First-principles data

| Crystal | Symmetry | Method | Result |
|---|---|---|---|
| ordered Rb$_{0.5}$K$_{0.25}$Na$_{0.25}$Cl | Imma, No. 74 | r2SCAN+rVV10 | formation energy -2.22 eV per atom |
| ordered PbZr$_{0.8}$Ti$_{0.2}$O$_{3}$ | P1, No. 1 | r2SCAN | energy above hull 35 meV/atom; cohesive energy 6.03 eV/atom; density 7.93 g/cm³; formation energy with spin-orbit coupling -2.606 eV/atom |
| AgB2AsO6 | C2/c | r2SCAN+rVV10 | computed band gap 2.17 eV |
| RbNaPoCl6 | P312 | r2SCAN shifted to the HSE06 gap + SOC | refractive index at 589 nm (across c) 1.97; refractive index at 589 nm (along c) 1.96 |
| Mg$_{4}$Ir$_{2}$InSn | P$\bar{6}$m2, No. 187 | r2SCAN | mean Bader basin volume (Mg) 6.6 Å³; mean Bader basin volume (Ir) 38.8 Å³; mean Bader basin volume (In) 23.7 Å³; mean Bader basin volume (Sn) 25.9 Å³ |
| SrYbZn$_{2}$O$_{2}$S$_{2}$ | P3m1, No. 156 | r2SCAN | field gradient Vzz (Sr) 8.46 ×10²¹ V/m²; field gradient's asymmetry (Sr) 0.00; quadrupole coupling size (Sr) 62.4 MHz; highest NQR line (Sr) 10.4 MHz |
| BiZrS$_{2}$ | R$\bar{3}$m, No. 166 | r2SCAN | quadrupole coupling size (Zr) 18.2 MHz; highest NQR line (Zr) 5.45 MHz; field gradient Vzz (S) 5.41 ×10²¹ V/m²; field gradient's asymmetry (S) 0.00; quadrupole coupling size (S) 9.08 MHz; highest NQR line (S) 4.54 MHz |
| Pb2CdO2F2 | C2/m | r2SCAN+rVV10 | electron mass (at 4° from the normal to the bc plane) 0.38 m_e; electron mass (along b) 0.53 m_e; electron mass (at 4° from c) 0.66 m_e |
| Zr$_{13}$Zn$_{2}$ | P$\bar{1}$, No. 2 | r2SCAN | elastic constant (C44) 46.4 GPa; elastic constant (C55) 36.3 GPa; elastic constant (C66) 41.8 GPa; elastic constant (C14) 0.5 GPa; elastic constant (C15) -1.2 GPa; elastic constant (C16) 0.7 GPa |
| Y2ScAu6 | C2/m | r2SCAN | states at the Fermi level 0.50 per eV per atom |
| Ca2Mg3Ag2 | C2/m | r2SCAN | elastic constant (C46) 0.6 GPa |
| CaMnF$_{4}$ | C2/c, No. 15 | r2SCAN+U | effective density of valence states at 300 K 4.4e+20 per cm³; distance to the next valence band of its spin 0.04 eV; distance to the valence top of the other spin 2.66 eV |